Compound	System	Functional	Remark	Result
low-density non-crystalline InGaZnO4 (mass density 4.75 g/cm³)	O atom (bonded to 3 In and 1 Ga; to 2 In, 1 Ga and 1 Zn without the defect; 3.57 Å from the defect) at an O vacancy (charge 0; the missing O was bonded to 2 In and 1 Zn; nearest metals In at 1.8 Å, Zn at 2.2 Å, In at 2.5 Å, Ga at 3.3 Å and In at 3.6 Å)	r²SCAN	not checked against measurements; a learned potential made the glass; includes a lasting rearrangement of the glass; with the core hole its sign may differ	initial-state contribution to the O 1s binding energy shift from the average over O atoms in the defect-free film -0.01 eV; initial-state chemical shift of the O 1s XPS binding energy from the same atom's defect-free value 0.03 eV
amorphous In-Zn oxide (In:Zn = 1:3)	O atom (bonded to 1 In and 3 Zn; 2.86 Å from the defect) at an O vacancy holding one H (charge +1; as H on metal; the missing O was bonded to 2 In and 1 Zn; nearest metals Zn at 1.8 Å, In at 2.1 Å, Zn at 2.7 Å, In at 2.7 Å and Zn at 2.9 Å)	r²SCAN	not checked against measurements; a learned potential made the glass; includes a lasting rearrangement of the glass; without the cell's charged background, about 0.2 eV higher per unit of positive charge; with the core hole its sign may differ	initial-state contribution to the O 1s binding energy shift from the average over O atoms in the defect-free film 0.10 eV; initial-state chemical shift of the O 1s XPS binding energy from the same atom's defect-free value -0.19 eV
amorphous In-Ga-Zn oxide (In:Ga:Zn = 4:2:3)	O atom (bonded to 3 In and 1 Zn; 2.65 Å from the defect) at interstitial H (charge -1; as H on metal; nearest metals Zn at 1.6 Å, In at 1.9 Å, In at 2.4 Å, In at 3.1 Å and In at 3.2 Å)	r²SCAN	not checked against measurements; a learned potential made the glass; usually not the lowest form at this charge; includes a lasting rearrangement of the glass; without the cell's charged background, about 0.2 eV higher per unit of positive charge; with the core hole its sign may differ	initial-state contribution to the O 1s binding energy shift from the average over O atoms in the defect-free film -0.20 eV; initial-state chemical shift of the O 1s XPS binding energy from the same atom's defect-free value 0.04 eV
amorphous indium gallium zinc oxide with an atomic ratio of In:Ga:Zn = 5:1:6	O atom (neighbours In at 2.07 Å (which has 5 O), In at 2.16 Å (6 O), In at 2.20 Å (6 O)), melt-quench model no. 2, without defects	r²SCAN	not checked against measurements; a learned potential made the glass	initial-state contribution to the O 1s binding energy shift from the average over O atoms in the defect-free film -0.23 eV